First-principles data

* an O vacancy near the interface of orthorhombic HfO2(100) on amorphous SiO2, 0.6 Å into the amorphous SiO2 from interface 1, at a site bonded to 1 Hf + 1 Si: HSE06 (remark: one site in one model; a metastable level; the carrier is trapped on other atoms nearby; not converged with the cell's size; this method missed its lab check) Fermi energy, from the orthorhombic HfO₂ VBM, at which charge states -1 and -2 are equally stable 5.16 eV, ε(-1/-2) below the CBM of orthorhombic HfO₂ 0.87 eV, -1/-2 trap level above the valence band edge of amorphous SiO₂ 5.71 eV, energy from the -1/-2 transition level up to the amorphous SiO₂ CBM 1.76 eV